First-principles data

Sr2Cu2NpSe5 (C2/m) was studied in r2SCAN+rVV10 shifted to the HSE06 gap, where its principal index of refraction at λ = 589 nm with vibration direction 13° from c equals 2.56, its refractive index at 589 nm for light polarized at 5° to b equals 2.77 and its refractive index at 589 nm in a direction 39° from the a axis equals 2.91.
BaZnBiF (P4/nmm) was studied in r2SCAN+rVV10, where its magnitude of the Zn quadrupole coupling constant equals 4.47 MHz, its highest nuclear quadrupole resonance frequency of zinc equals 1.34 MHz, its V_zz(Bi) equals -4.11 ×10²¹ V/m², its η of the EFG at Bi equals 0.00, its magnitude of the Bi quadrupole coupling constant equals 42.0 MHz and its highest nuclear quadrupole resonance frequency of bismuth equals 7.00 MHz.
Within r²SCAN, TlMnFeS3 (P-1) is found to have a cell volume per atom of 23.0 A^3/atom.
Within r²SCAN, Cu6Se2S (C2/m) is found to have a Fermi-level DOS projected onto Cu 3d orbitals (per eV per Cu atom) of 0.047, a Fermi-level DOS projected onto Se 4p orbitals (per eV per Se atom) of 0.18 and a Fermi-level DOS projected onto S 3p orbitals (per eV per S atom) of 0.028.
Within r²SCAN, SrCaGa (Pnma) is found to have an unscreened intraband plasma energy of 3.81 eV, a minimum unscreened plasma energy over polarizations of 3.02 eV, a ħω of the lowest plasmon of 10.07 eV, a plasmonic quality factor −ε_1/ε_2 at 633 nm of 1.0, a solar-weighted absorptance of an optically thick sample of 35 % and a T_vis of a 10 nm film of 51 %.
Within r²SCAN, ordered Hf0.5Zr0.5Fe (P4/mmm) is found to have a B_0 of 139 GPa.
Within r²SCAN, ScRhCuAu (Pmmm) is found to have an average Bader charge of Sc of 1.63 e, an average Bader charge of Rh of -0.71 e, an average Bader charge of Cu of -0.01 e and an average Bader charge of Au of -0.91 e.
Li3Y2ScSe6 (C2/m) was studied in r²SCAN, where its V_zz(Y) equals 0.64 ×10²¹ V/m², its η of the EFG at Y equals 0.20, its V_zz(Sc) equals -0.26 ×10²¹ V/m², its η of the EFG at Sc equals 0.54, its magnitude of the Sc quadrupole coupling constant equals 1.40 MHz and its highest nuclear quadrupole resonance frequency of scandium equals 0.292 MHz.